DFT results

formula	symmetry	system	method	magnetic moment [μB per atom]
tetragonal Ba2CaRuSe6	I4/m, tetragonal	(001) plane strained biaxially by -1.2%	r2SCAN meta-GGA	0.0
Cu2CoCrO4	P-3m1	spins up-up-down	DFT (PBEsol)	0.1
hexagonal MnPdP	P-62m, hexagonal	moments aligned ↑↑↓	DFT-LDA	0.3
tetragonal Ru2CoPt4Cu	P4/mmm, tetragonal	(001) plane strained biaxially by -1.5%	rVV10	0.5
trigonal Eu2H3I	P-3m1, trigonal	-	mTASK	2.3
trigonal Eu2O2Te	P-3m1, trigonal	-	DFT (PBEsol)	2.5
cubic MnIrCoSn	F-43m, cubic	-	DFT-LDA	1.2
Zr2V2SSe7	P3m1	-	rev-vdW-DF2	0.1